When a Zn atom (in C2H5OZn; bonded to O, and to 2 O of the surface) of the adsorbed product of the step O-ZnEt* + N2O → O-Zn(OEt)* + N2 (earlier: ZnEt2 binds at O-H and loses Et as C2H6) on hydroxyl-terminated wurtzite ZnO(0001) with bridging OH at a surface density of 5.6 nm⁻² (coverage 0.92 per nm²) is calculated with r²SCAN ΔSCF on r²SCAN+rVV10 geometries (remark: its lab check passed, but had no case like this; the slab has an unscreened polarization field; the slab's own field lowers the top's lines by roughly 0.2 eV against the substrate's; its calibration, in a metal, may not carry over; the product may have lower forms), the core-level Zn 2p3/2 binding energy (from the vacuum level of the adsorbate-free surface, calibrated to one measured line) is 1024.77 eV.